DFT results

Calculations on Au on free-standing 1L h-BN with a V_B under +2% biaxial strain (tensile) with r2SCAN+rVV10 (remark: not checked against measurements; assumes that the spin changes freely; leaving the opening costs more) yield a cross-layer diffusion barrier starting at the landing site of 0.77 eV.